Simulation summary

When a Ga dopant on an Al site paired with the N self-interstitial in wurtzite AlN (P6_3mc) (charge +2, spin 1/2, about C1 symmetry, nucleus: N with 1 N at 1.18 Å and 2 Al at 1.95 to 2.00 Å, part of the defect, 1.18 Å from the atom with the most spin) is calculated with DD-PBE0 on HSE06 geometries, the isotropic ¹⁴N hyperfine coupling a is 0.23 MHz, the axial ¹⁴N hyperfine coupling b (A∥ = a + 2b) is 16.5 MHz, the quadrupole coupling eQVzz/h of ¹⁴N is 4.54 MHz and the net spin on the atom (in its Voronoi cell) is 0.255 electrons.